cubic molybdenum (Im-3m, #229), substitutional Pb (Pb_Mo), dopant: Pb, 1.85% by PBE → density of states within about 0.4 eV of the Fermi level 0.635 states/eV per atom
aragonite-type strontium carbonate, (001) surface plane, film thickness 16.8 Å by PBEsol → ionization energy 4.49 eV
hexagonal Mo1 N2 Nb1 (P-6m2, #187), Sn substitutional on Mo (Sn_Mo), on 1 of 9 sublattice sites by PBEsol → substitution energy 2.70 eV
rhombohedral Bi2 Fe1 O6 Ru1 (R3, #146), Co substitutional on Ru (Co_Ru), on 1 of 4 sublattice sites by PBE (remark: not the ground state; doubtful) → density of states within about 0.4 eV of the Fermi level 0.586 states/eV per atom, spin polarisation near the Fermi level -7.64 %, net spin moment of the cell 18.17 μB